First-principles data

- Fe7 Ni2(0001) surface in P-3m1, 21.9 Å thin film: PET-OMat-S (machine-learned potential) specific surface energy 2.65 J m⁻²
- perovskite LaNiO3 in R-3c, tellurium substitutional on nickel, 25% Te substitution: SOGGA (remark: doubtful) electronic DOS in a window of about ±0.4 eV centered on the Fermi energy 0.189 states/eV per atom, spin polarisation in the vicinity of the Fermi level -31.98 %, net spin magnetization integrated over the cell 2 Bohr magnetons, largest local spin magnetic moment μ_spin 1.283 Bohr magnetons
- MgCdSSe in P3m1, (11-20) surface, 6.3 Å film: HSE06 hybrid DFT mean distance to the closest neighbouring atom 2.477 Å, slab thickness d between the centres of the outermost atoms 4.487 Å, shortest nearest-neighbor distance 2.364 Å
- HfZr7N8 in P-6m2, O substituting for N (site 1 of 4), 4.17% O: r2SCAN meta-GGA electronic DOS in a window of about ±0.4 eV centered on the Fermi energy 0.266 states/eV per atom